Task: estimate the r2SCAN+rVV10 result for amorphous indium gallium zinc aluminum oxide (In$_{0.67}$Ga$_{0.14}$Zn$_{0.11}$Al$_{0.08}$O$_{1.445}$) (remark: a learned potential made the glass).
Answer: average Z*(Al) 2.79 e, average Z*(Ga) 2.94 e, average Z*(In) 3.23 e, average Z*(O) -2.11 e and average Z*(Zn) 2.18 e

Task: estimate the r2SCAN+rVV10 result for amorphous hafnium zirconium barium oxide (Hf$_{0.59}$Zr$_{0.35}$Ba$_{0.06}$O$_{1.94}$) (remark: a learned potential made the glass).
Answer: average Z*(Ba) 2.90 e, average Z*(Hf) 4.96 e, average Z*(O) -2.52 e and average Z*(Zr) 5.06 e

Task: estimate the r2SCAN+rVV10 result for a-Te-S-P-Ge (33 at.% S, 15 at.% P and 5 at.% Ge, balance Te) (remark: a learned potential made the glass; the alloy has partly unmixed).
Answer: average Z*(Ge) 2.91 e, average Z*(P) 1.79 e, average Z*(S) -1.51 e and average Z*(Te) 0.22 e

Task: estimate the r2SCAN+rVV10 result for an amorphous solid of 34.0% Si, 66.0% Te by atoms (remark: a learned potential made the glass).
Answer: average Z*(Si) 1.65 e and average Z*(Te) -0.85 e